Simulation summary

## amorphous InGaZnO4, Ga atom (bonded to 4 O; 3.32 Å from the defect) at an O vacancy holding two H (charge +2; as one H on metal and a hydroxyl; the missing O was bonded to 3 In and 1 Zn; nearest metals In at 1.8 Å, Zn at 2.0 Å, In at 2.4 Å, In at 2.6 Å and Ga at 3.5 Å)
r2SCAN results
remark: such values missed their lab check; a learned potential made the glass; includes a lasting rearrangement of the glass; the sign means little, as η is near 1
quadrupole coupling C_Q of ⁷¹Ga: -15.0 MHz
field-gradient asymmetry η: 0.92